Formula	Theory	Remark	Result
one H atom on suspended single-layer 1H-MoS2 with one upper-face S replaced by O	RPBE-D3(0) on r2SCAN+rVV10 geometries	r2SCAN+rVV10 missed the one such barrier measured; partly strain, at r2SCAN+rVV10's lattice constant	energy of the membrane-crossing transition state relative to the separated atom and sheet 0.23 eV; energy relative to ½ H2 at the transition state for passing through 2.52 eV; E_TS for crossing the sheet vs an adatom on the pristine sheet 0.92 eV
one N atom on free-standing monolayer h-BN with a single-ring six-atom nanopore	r2SCAN+rVV10	not checked against measurements; roughly relaxed, and needn't be a minimum or a saddle	ΔE vs free atom at the neck of the widest channel -0.20 eV
one Re atom on free-standing monolayer 1H-WS2 with two neighbouring empty S columns	HSE06+rVV10 on r2SCAN+rVV10 geometries	the same calculation in r2SCAN+rVV10 missed its lab check	penetration transition-state energy vs. free atom -3.33 eV; relative energy of the pass-through transition state (zero: adatom on pristine sheet) -2.50 eV
single Mn atom on unsupported graphene with a six-carbon hole (one ring) functionalized with H, one per rim atom on all 6 rim atoms	HSE06+rVV10 on r2SCAN+rVV10 geometries	the same calculation in r2SCAN+rVV10 missed its lab check; the highest hop lies on one face, not in the crossing	penetration transition-state energy vs. free atom 1.31 eV; relative energy of the pass-through transition state (zero: adatom on pristine sheet) 1.35 eV
one Se atom on free-standing monolayer h-BN with a four-atom hole (one N and its three neighbours) whose 6 rim atoms are replaced by O	r2SCAN+rVV10	not checked against measurements; roughly relaxed, and needn't be a minimum or a saddle	ΔE vs free atom at the neck of the widest channel 1.11 eV
lone Sn atom on a free-standing 1H-MoS2 sheet, one layer thick, with Re substituting for one Mo	RPBE on r2SCAN+rVV10 geometries	the same calculation in r2SCAN+rVV10 missed its lab check	penetration transition-state energy vs. free atom 4.88 eV; relative energy of the pass-through transition state (zero: adatom on pristine sheet) 5.52 eV
one Hf atom on free-standing monolayer 1H-MoSe2 with two neighbouring empty Se columns	rev-vdW-DF2 on r2SCAN+rVV10 geometries	the same calculation in r2SCAN+rVV10 missed its lab check	penetration transition-state energy vs. free atom -5.66 eV; relative energy of the pass-through transition state (zero: adatom on pristine sheet) -3.56 eV
single O atom on free-standing monolayer 1H-MoS2 with two S vacancies, one per face, as close together as possible	RPBE-D3(0) on r2SCAN+rVV10 geometries	r2SCAN+rVV10 missed the one such barrier measured; bonds of the sheet break open; partly strain, at r2SCAN+rVV10's lattice constant	energy of the membrane-crossing transition state relative to the separated atom and sheet -5.34 eV; energy relative to ½ O2 at the transition state for passing through -2.46 eV; E_TS for crossing the sheet vs an adatom on the pristine sheet -1.93 eV
one Si atom on free-standing monolayer h-BN with an O-substituted single B vacancy (its 3 rim atoms replaced by O)	rev-vdW-DF2 on r2SCAN+rVV10 geometries	r2SCAN+rVV10 missed the one such barrier measured; bonds of the sheet break open; partly strain, at r2SCAN+rVV10's lattice constant	energy of the membrane-crossing transition state relative to the separated atom and sheet 1.06 eV; E_TS for crossing the sheet vs an adatom on the pristine sheet 1.83 eV
one Cl atom on free-standing graphene with a divacancy whose 4 rim atoms are replaced by O	HSE06-D3(BJ) on r2SCAN+rVV10 geometries	r2SCAN+rVV10 missed the one such barrier measured; bonds of the sheet break open; partly strain, at r2SCAN+rVV10's lattice constant	energy of the membrane-crossing transition state relative to the separated atom and sheet 1.13 eV; energy relative to ½ Cl2 at the transition state for passing through 2.45 eV; E_TS for crossing the sheet vs an adatom on the pristine sheet 1.81 eV
free-standing graphene sheet with one Se atom on it and a V_6 pore (one missing hexagon) whose 6 edge atoms are replaced by O	HSE06-D3(BJ) on r2SCAN+rVV10 geometries	r2SCAN+rVV10 missed the one such barrier measured; partly strain, at r2SCAN+rVV10's lattice constant	energy of the membrane-crossing transition state relative to the separated atom and sheet 0.18 eV
one Cd atom on a free-standing pristine HfS2 monolayer with the octahedral 1T structure	r2SCAN+rVV10	this method missed its lab check; may not be converged	penetration transition-state energy vs. free atom 4.66 eV; energy of the penetration transition state referenced to bulk Cd 5.99 eV
one cesium atom on an unsupported 1T-phase HfSe2 monolayer with one selenium vacancy on the upper side	r2SCAN+rVV10	this method missed its lab check; may not be converged	penetration transition-state energy vs. free atom 3.16 eV; energy of the penetration transition state referenced to bulk Cs 3.94 eV; relative energy of the pass-through transition state (zero: adatom on pristine sheet) 6.04 eV
one In atom on free-standing monolayer 1H-MoS2 with one S vacancy in the upper face, at 2% biaxial tension	RPBE on r2SCAN+rVV10 geometries	the same calculation in r2SCAN+rVV10 missed its lab check; the top is a crossing of two electronic states	penetration transition-state energy vs. free atom 3.80 eV; relative energy of the pass-through transition state (zero: adatom on pristine sheet) 4.78 eV
S/1H-WSe2 (one S atom, free-standing monolayer, one top-side V_Se)	r2SCAN+rVV10	r2SCAN+rVV10 missed the one such barrier measured; bonds of the sheet break open	energy of the membrane-crossing transition state relative to the separated atom and sheet 0.80 eV; E_TS for crossing the sheet vs an adatom on the pristine sheet 2.42 eV
1T-TiS2 monolayer, free-standing, with adjacent upper-face and lower-face S vacancies at minimum separation and one V atom	HSE06+rVV10 on r2SCAN+rVV10 geometries	the same calculation in r2SCAN+rVV10 missed its lab check; the empty opening is metastable	penetration transition-state energy vs. free atom -2.96 eV; relative energy of the pass-through transition state (zero: adatom on pristine sheet) 1.10 eV